Simulation summary

Crystal & Symmetry & System & Method & Remark & Result \\
\hline
diffusion of Mg along the Σ9 (221)[1-10] symmetric tilt grain boundary of fcc Al & - & - & RPBE & the same calculation in r2SCAN missed its lab check; may depend on the cell's width & activation enthalpy of diffusion in the [1-10] direction, including any defect formation enthalpy 0.65 eV; minimum activation energy over directions, referenced to bulk diffusion -0.53 eV; activation energy in the easiest direction minus the bulk value, plus the segregation energy -0.68 eV \\
amorphous indium gallium zinc oxide with an atomic ratio of In:Ga:Zn = 1:3:6 & - & O atom (bonded to 4 Zn; 3.59 Å from the defect) at an O vacancy holding one H (charge +1; as H on metal; the missing O was bonded to 1 Ga and 3 Zn; nearest metals Zn at 1.7 Å, Zn at 2.1 Å, Ga at 2.7 Å, Zn at 2.7 Å and Ga at 3.5 Å) & r2SCAN meta-GGA & such values missed their lab check; a learned potential made the glass & NQCC C_Q for ¹⁷O 2.12 MHz; quadrupolar asymmetry parameter η_Q 0.50 \\
amorphous Si₃N₄ with NH₂ and NH surface densities of 4.3 and 4.3 nm⁻² & - & etch step (*N)2Si(OH)2 + H2O(g) → (*N)Si(OH)3 + *NH (H2O breaking the Si-N back bond; once the site has reacted with 1 H2O), 1.16 nm² slab cell, reaction at the Si with starting bonds of 1.65 and 1.66 Å to O and 1.74 and 1.74 Å to N, of which the 1.74 Å one is cleaved & r2SCAN+rVV10 & its edge-sharing tetrahedra may be unusually reactive; one patch of a glass that a learned potential made; one site of one small amorphous model; the surface is metastable, as it has a lower form & length of the new silicon–oxygen bond in the reaction product 1.69 Å; length of the new nitrogen–hydrogen bond in the reaction product 1.02 Å \\
indium aluminum phosphide (InAlP₂) & P-4m2, tetragonal & O_P & r2SCAN meta-GGA & - & Bader charge of the O atom in charge state +1 -1.66 e; Bader charge of the O atom in charge state -1 -1.72 e \\
ScF₃(100) at its fivefold site & - & reaction Sc* + F* + Hdmae(g) → Sc(dmae)* + HF(g) (dmae = 2-dimethylaminoethoxide) at a top Sc atom (originally bonded to 5 F), 1.62 nm² slab cell & RPBE//r2SCAN+rVV10 & not checked against measurements; includes a rearrangement of the surface & reaction energy of the ligand's uptake 0.44 eV \\
diamond cubic silicon & - & S_Si, charge +1, spin 1/2, about Td symmetry, nucleus: Si with 4 Si at 2.35 to 2.36 Å, 3.86 Å from the atom with the most spin, mean of 12 alike & DD-PBE0 on HSE06 geometries & - & Voronoi spin population of the atom 0.005 electrons \\
HZO (HfZrO₄) & Pc, monoclinic & Si_Hf–V_O complex, O site, 2 Hf + 1 Zr neighbours at a mean 2.11 Å, net moment 1 μB at charge +1 and 0 μB at charge 0, metastable form at charge +1 & HSE06 hybrid DFT & it has rearranged away from the named sites; one charge is never the lowest (negative U); the host also self-traps holes; such values missed their lab check & emission FWHM at 0 K for hole capture in charge state 0 0.55 eV \\
amorphous Al2O3 on amorphous In3GaZn2O8 & - & O atom (bonded to 1 H at 1.00 Å, 2 In at 2.18 to 2.30 Å and 1 Al at 2.23 Å; bonded to the added H and Al; 6.7 Å into the amorphous In3GaZn2O8 from the interface) at Al on In's site with added H (charge +1; 6.9 Å into the amorphous In3GaZn2O8 from the interface) in a stack & PBEsol ΔSCF on HSE06 geometries & atoms' shifts narrowly missed their lab check; one small model of the interface & O 1s binding energy shift relative to the average inside the defect-free amorphous In₃GaZn₂O₈ 1.35 eV; initial-state contribution to the O 1s core-level shift relative to the mean line position inside defect-free amorphous In₃GaZn₂O₈ 0.82 eV; core-hole relaxation contribution to the O 1s chemical shift vs. the defect-free a-In₃GaZn₂O₈ interior average 0.53 eV \\
the second transition state in the aqueous cleavage of the Si-C bond of Si(OSiH3)2(OH)-CH3 (a cluster model of a low-k organosilicate) by HF with H3O⁺ & - & 3 further explicit waters, etchant at 1 mol/L, its parts already together, associative path; at this point: Si-C breaks and 2 H transfers & ωB97M-V/SMD//B3LYP-D4 & - & Si–C(leaving group) Wiberg bond index 0.47; q_IAO(central Si) 1.89 e; net atomic charge of the leaving C from IAO population analysis -0.88 e \\
Pca2₁ Hf₀.₇₅Zr₀.₂₅O₂ with 12.5% Sc on cation sites, compensated by vacancies on 3.12% of O sites & - & zero stress, one Hf₂₁Zr₇Sc₄O₆₂ SQS supercell, coherent switching, oxygen moving across the cation planes, Pbcm pathway & HSE06 on r2SCAN+rVV10 geometries & - & calculated electronic band gap (at the transition state) 4.65 eV \\
gaseous Cu(cod)I & - & cod: 1,5-cyclooctadiene & ωB97X-D3(BJ) & - & dipole moment μ 8.40 D \\
ZrO₂ in the tetragonal P42/nmc structure with 3.12% N and 3.12% F on the anion sublattice & - & Zr₃₂O₆₀N₂F₂ supercell, cell shape and volume relaxed to zero stress & HSE06 on r2SCAN+rVV10 geometries & not checked against measurements & HOMO offset relative to the polar orthorhombic Pca2_1 phase, with levels aligned at the anions 0.08 eV; conduction-band offset relative to the polar Pca21 phase (anion-aligned) 0.02 eV \\
bare molybdenum (110) substrate & - & band of the rock of CH2 bonded to C and three Mo (one mode per cell) at the reacting site after the step ZnEt2 → ZnEt* + Et*, 1.1 nm² per periodic cell & r2SCAN+rVV10 & such values missed their lab check in r2SCAN+rVV10; the product may have lower forms & harmonic frequency 645 cm⁻¹; harmonic frequency ω of the deuterated analog (D for H) 484 cm⁻¹ \\
C & Fd-3m & Mg on C's site next to interstitial H, in its lowest form at each charge & HSE06 hybrid DFT & - & thermodynamic transition level ε(0/-1) relative to the valence band maximum at a hydrostatic volumetric strain of -1.5% 2.049 eV; thermodynamic transition level ε(0/-1) relative to the valence band maximum at a hydrostatic volumetric strain of +1.5% 2.031 eV; ε(0/-1) − E_VBM at -2% (001) biaxial strain, lowest-energy orientation 1.990 eV; ε(0/-1) − E_VBM at +2% (001) biaxial strain, lowest-energy orientation 1.830 eV; Fermi level above E_V at which the stable charge state changes between 0 and -1, for the lowest-energy defect orientation at -1% strain under uniaxial stress along [110] 1.971 eV; Fermi level above E_V at which the stable charge state changes between 0 and -1, for the lowest-energy defect orientation at +1% strain under uniaxial stress along [110] 1.960 eV \\
amorphous Ga-Zn oxide (Ga:Zn = 2:1) & - & O atom (bonded to 3 Ga; to 2 Ga and 1 Zn without the defect; 1.93 Å from the defect) at an O vacancy (charge 0; the missing O was bonded to 3 Ga; nearest metals Ga at 1.5 Å, Ga at 1.9 Å, Ga at 2.2 Å, Ga at 3.1 Å and Zn at 3.4 Å) & HSE06 on r2SCAN geometries & such values missed their lab check; a learned potential made the glass; includes a lasting rearrangement of the glass & NQCC C_Q for ¹⁷O 5.60 MHz \\
substitutional C on an O site near the amorphous Al₂O₃/amorphous InGaZn₄O₇ interface & - & within non-crystalline InGaZn₄O₇, 1.9 Å from interface no. 1 & HSE06 hybrid DFT & one site in one model; one charge is only metastable; the glass itself may hold the carrier; includes a wider rearrangement of the stack; this method missed its lab check & E_t − E_v (+2/+1), a-InGaZn₄O₇ 2.77 eV \\